amorphous In-Ga-Zn oxide (In:Ga:Zn = 2:3:1), In atom (with a share of the trapped electrons; neighbours O at 2.11, 2.17 and 2.20 Å; nearest metal In at 2.98 Å; 2.42 Å from the defect) at interstitial H (charge -1; as a hydroxyl; nearest metals Zn at 2.2 Å, In at 2.4 Å, In at 2.6 Å, In at 2.8 Å and Ga at 3.3 Å) by DFT-r2SCAN (remark: not checked against measurements; a learned potential made the glass; metals trap two of the electrons, and in HSE06 such forms are almost never as stable as charge +1; without the cell's charged background, about 0.2 eV higher per unit of positive charge; with the core hole its sign may differ) => initial-state In 1s core-level binding energy shift relative to the In average in the defect-free film 0.34 eV, In 1s binding energy shift in the initial-state approximation, relative to the same atom without the defect 0.38 eV